Calculated properties

## C40 TaGe2
DFT (PBE) results
density of electronic states g(E) within roughly 0.4 eV on either side of the Fermi level: 0.327 states/eV per atom